First-principles data

Formula	Symmetry	Case	Functional	Remark	Result
beta-Ga2O3	-	Al(Ga)–Zr(Ga) center	PBE0	-	binding energy (positive means attraction) for (Al(Ga)-Zr(Ga))^{•} from Al(Ga)^{×} + Zr(Ga)^{•} 0.03 eV
baddeleyite-type HfO2	-	La(Hf)–Sn(Hf) center	PBE0	the host may rearrange around La_Hf–Sn_Hf(+1); the host may rearrange around La_Hf(+1)	binding energy (positive means attraction) for (La(Hf)-Sn(Hf))^{•} from La(Hf)^{•} + Sn(Hf)^{×} 0.41 eV
monoclinic ZrO2	P21/c	Ge on Zr's site next to Nb on Zr's site	HSE06	-	binding energy (positive means attraction) for Fermi level at the host's own trapped hole's level 0.00 eV; binding energy (positive means attraction) for EF at midgap 0.24 eV; binding energy (positive means attraction) for EF at the CBM -0.19 eV; binding energy (positive means attraction) for neutral pair from neutral constituents 0.16 eV
θ-Al2O3	C2/m	Ga on Al's site next to a vacancy of Al	HSE06	-	binding energy (positive means attraction) for (Ga(Al)-V(Al))^{×} from Ga(Al)^{×} + V(Al)^{×} -0.17 eV; binding energy (positive means attraction) for (Ga(Al)-V(Al))′ from Ga(Al)^{×} + V(Al)′ -0.17 eV; binding energy (positive means attraction) for (Ga(Al)-V(Al))′′ from Ga(Al)^{×} + V(Al)′′ 0.14 eV
monoclinic ordered Hf0.5Zr0.5O2	Pc, No. 7	Al(Zr)–Ti(Hf) center, ordered alloy structure	HSE06	-	binding energy (positive means attraction) for (Al(Zr)-Ti(Hf))^{×} from Al(Zr)^{×} + Ti(Hf)^{×} 0.18 eV; binding energy (positive means attraction) for (Al(Zr)-Ti(Hf))′ from Al(Zr)′ + Ti(Hf)^{×} 0.24 eV; binding energy (positive means attraction) for (Al(Zr)-Ti(Hf))′′ from Al(Zr)′ + Ti(Hf)′ -0.02 eV; binding energy (positive means attraction) for (Al(Zr)-Ti(Hf))′′′ from Al(Zr)′ + Ti(Hf)′′ -0.13 eV
zircon-type ZrSiO4	-	P(Si)–V(Si) center	HSE06	P_Si–v_Si can rearrange into a lower defect; some electrons of P_Si(-3) may be the host's own; v_Si can rearrange into a lower defect	binding energy (positive means attraction) for Fermi level at the host's own trapped electron's level -0.73 eV
low quartz (SiO2)	-	Mg(Si)–V(O) center	HSE06	the host may rearrange around Mg_Si–v_O(+2); a lower state of Mg_Si–v_O(+2) may be missing; Mg_Si–v_O(+2) may not be converged; the host may rearrange around Mg_Si(0)	binding energy (positive means attraction) for (Mg(Si)-V(O))^{••} from Mg(Si)^{×} + V(O)^{••} 2.86 eV
diamond cubic Si	Fd-3m	Au on Si's site next to In on Si's site	HSE06	-	binding energy (positive means attraction) for EF at the VBM 1.46 eV; binding energy (positive means attraction) for EF at midgap 0.99 eV; binding energy (positive means attraction) for EF at the CBM 0.52 eV; binding energy (positive means attraction) for neutral pair from neutral constituents 1.43 eV